We ran r²SCAN with spin–orbit coupling on VFeNiAl in F-43m and found that its orbital moment per V atom (M ∥ a) is 0.004 μ_B, its orbital moment per Fe atom (M ∥ a) is 0.003 μ_B and its orbital moment per Ni atom (M ∥ a) is 0.029 μ_B.
When CsRb2Cl3 in P-3m1 is calculated with r²SCAN+rVV10 shifted to the HSE06 gap, the direct absorption onset at α = 1 μm⁻¹ is 6.33 eV, the computed absorption edge offset above Eg is 0.02 eV, the direct absorption onset at α = 10 μm⁻¹ is 6.98 eV, the α_direct at λ = 589 nm is 0.00 per μm and the ideal solar conversion efficiency of a 0.5 micron thick PV cell without phonon-assisted absorption is 0.0 %.
When Ba2LaPuO6 in P21/c is calculated with r²SCAN shifted to the HSE06 gap, the principal refractive index at 589 nm (axis nearly normal to the ab plane) is 2.04, the real part of the refractive index for E ∥ b at 589 nm is 2.05 and the refractive index n at 3° from [100] (λ = 589 nm) is 2.06.
We ran r²SCAN+rVV10 on Rb₈Sb₂Po in Immm, no. 71 and found that its mean Bader atomic volume of rubidium is 33.1 Å3, its mean Bader atomic volume of antimony is 73.7 Å3 and its mean Bader atomic volume of polonium is 75.0 Å3.
We ran r²SCAN+rVV10 on the 121Sb Mössbauer spectrum of Au₃La₃Sb₄ in I4̄3d, no. 220 and found that its Sb isomer shift relative to InSb is 0.36 mm/s, its signed quadrupole coupling constant (QCC) of Sb is 10.49 mm/s, its zz component of the Sb electric-field-gradient tensor in its principal axis system is -23.9 ×10²¹ V/m² and its ηQ(Sb) is 0.00.
When LiCuZn6 in Pmm2 is calculated with r²SCAN, the average QTAIM charge of Li is 0.84 e, the average QTAIM charge of Cu is -0.18 e and the average QTAIM charge of Zn is -0.11 e.
When Mn₄V₅P₄ in I4/m, no. 87 is calculated with r²SCAN, the nearest-neighbour bond length d(Mn–P) is 2.27 Å and the nearest-neighbour bond length d(V–P) is 2.41 Å.
We ran HSE on HgSrO₂ in R3̄m, no. 166 and found that its computed lowest direct bandgap is 4.23 eV, its computed band gap with SOC is 3.96 eV and its computed direct band gap with SOC is 4.17 eV.
When Zn₃PdTi₄ in Pmma, no. 51 is calculated with r²SCAN, the number of electrons in occupied 3d states per Ti atom is 3.1, the occupied Ti 3d band centre relative to EF is -1.53 eV, the number of electrons in occupied 4d states per Pd atom is 9.3, the occupied Pd 4d band centre relative to EF is -3.75 eV, the number of electrons in occupied 3d states per Zn atom is 9.9 and the occupied Zn 3d band centre relative to EF is -7.28 eV.
When Pd₉Nb₂Hf in I4/mmm, no. 139 is calculated with r²SCAN, the abs. cross section per particle volume (small sphere in water, 400–700 nm) is 7.3 μm²/μm³ and the abs. cross section per particle volume (small sphere in water, 700–1350 nm) is 3.5 μm²/μm³.
When In₆Pd₅ in Immm, no. 71 is calculated with r²SCAN, the reflectivity (450 nm) is 47 %, the reflectivity (550 nm) is 52 %, the reflectivity (633 nm) is 55 % and the reflectivity (650 nm) is 58 %.
We ran r²SCAN on NiLuGe₂ in Immm, no. 71 and found that its nearest-neighbour bond length d(Ni–Ge) is 2.32 Å, its nearest-neighbour bond length d(Lu–Ge) is 2.85 Å and its nearest-neighbour bond length d(Lu–Ni) is 3.05 Å.
When CdNiMgLa in Cmc2₁, no. 36 is calculated with r²SCAN, the ε2 at 0.5 eV excluding the intraband (Drude) term is 42, the ε2 at 0.75 eV excluding the intraband (Drude) term is 36, the ε2 at 1 eV excluding the intraband (Drude) term is 27, the ε2 at 1.25 eV excluding the intraband (Drude) term is 25, the ε2 at 1.5 eV excluding the intraband (Drude) term is 20 and the ε2 at 2 eV excluding the intraband (Drude) term is 27.
We ran HSE on PdLiF₄ in P2₁/c, no. 14 and found that its computed Eg is 2.81 eV.
We ran r²SCAN on SnInFe₃S₂ in R3̄m, no. 166 and found that its number of electrons in occupied 3d states per Fe atom is 6.7, its occupied Fe 3d band centre relative to EF is -2.81 eV, its number of electrons in occupied 5s states per In atom is 1.4, its occupied In 5s band centre relative to EF is -5.44 eV, its number of electrons in occupied 5p states per In atom is 2.0 and its number of electrons in occupied 5s states per Sn atom is 1.6.
When PmOI in P4/nmm, no. 129 is calculated with r²SCAN+rVV10 shifted to the HSE06 gap (remark: 4f levels left out), the direct absorption onset at α = 1 μm⁻¹ is 5.23 eV, the computed absorption edge offset above Eg is 0.59 eV, the direct absorption onset at α = 10 μm⁻¹ is 5.29 eV, the α_direct at λ = 589 nm is 0.00 per μm and the ideal solar conversion efficiency of a 0.5 micron thick PV cell without phonon-assisted absorption is 0.0 %.
We ran r²SCAN on SnPd₄Ti₃ in Pmma, no. 51 and found that its nearest-neighbour bond length d(Ti–Pd) is 2.71 Å and its nearest-neighbour bond length d(Pd–Sn) is 2.82 Å.
When AuSrBaSb in F4̄3m, no. 216 is calculated with r²SCAN+rVV10, the mean atomic volume is 32.3 Å³ per atom.
We ran r²SCAN on AlCuNiCa in R3m, no. 160 and found that its zz component of the Al electric-field-gradient tensor in its principal axis system is 4.55 ×10²¹ V/m², its ηQ(Al) is 0.00, its magnitude of the Al quadrupole coupling constant is 16.1 MHz and its frequency of the uppermost Al NQR line is 4.84 MHz.
When Cu₃Na₂RbAs₂ in R3̄m, no. 166 is calculated with r²SCAN, the conduction-band effective mass parallel to the ab plane is 0.15 m_e and the electron mass parallel to the c-axis is 1.3 m_e.
We ran HSE on CsCr(SeO4)2 in P-3 and found that its computed lowest direct bandgap is 4.84 eV.
We ran r²SCAN on SnGa₄Rh₅ in P4/mmm, no. 123 and found that its nearest-neighbour bond length d(Rh–Ga) is 2.59 Å and its nearest-neighbour bond length d(Rh–Sn) is 2.83 Å.
We ran HSE on NpTl₅S₄ in C2/m, no. 12 and found that its computed lowest direct bandgap is 0.72 eV.
When TiCuBi₂S₅ in Cmc2₁, no. 36 is calculated with r²SCAN+rVV10, the mean atomic volume is 20.4 Å³ per atom.
When MgIr2Al3 in Cmmm is calculated with r²SCAN, the Ir 5d projected DOS at the Fermi level (states/eV per Ir atom) is 0.24 and the Al 3p projected DOS at the Fermi level (states/eV per Al atom) is 0.20.
When Sr₅Ba₇ in C2/m, no. 12 is calculated with r²SCAN, the bulk modulus is 9 GPa.
When IrNiY₂B₂N₂ in P4̄m2, no. 115 is calculated with r²SCAN, the bulk modulus is 210 GPa.
When KSbIF₃ in P1̄, no. 2 is calculated with r²SCAN, the conduction-band effective mass is 1.20 m_e.
We ran r²SCAN+rVV10 on beryllium selenide in P3̄m1, no. 164 and found that its electron effective mass for density of states calculations is 1.8 m_e, its effective density of states in the conduction band at 300 K is 5.8e+19 cm⁻³, its energy separation between the two lowest conduction bands is 1.28 eV, its effective mass (holes) is 0.90 m_e, its density of states effective mass of holes is 1.9 m_e and its effective density of states in the valence band at 300 K is 6.7e+19 cm⁻³.
When Fe₇P₆O₂₄ in P1̄, no. 2 is calculated with r²SCAN+U, the average QTAIM charge of Fe is 1.83 e, the average QTAIM charge of P is 3.89 e and the average QTAIM charge of O is -1.51 e.
When RbAuI2Cl2 in P21/c is calculated with r²SCAN+rVV10, the zz component of the Rb electric-field-gradient tensor in its principal axis system is -3.20 ×10²¹ V/m², the ηQ(Rb) is 0.33, the magnitude of the Rb quadrupole coupling constant is 10.3 MHz, the frequency of the uppermost Rb NQR line is 5.26 MHz, the zz component of the I electric-field-gradient tensor in its principal axis system is 84.9 ×10²¹ V/m² and the ηQ(I) is 0.12.
When Ag₃Ca₃SiP₂ in P6̄2m, no. 189 is calculated with r²SCAN, the zz component of the Ca electric-field-gradient tensor in its principal axis system is 1.28 ×10²¹ V/m², the ηQ(Ca) is 0.06, the magnitude of the Ca quadrupole coupling constant is 1.26 MHz, the frequency of the uppermost Ca NQR line is 0.270 MHz, the zz component of the Ag electric-field-gradient tensor in its principal axis system is 1.17 ×10²¹ V/m² and the ηQ(Ag) is 0.87.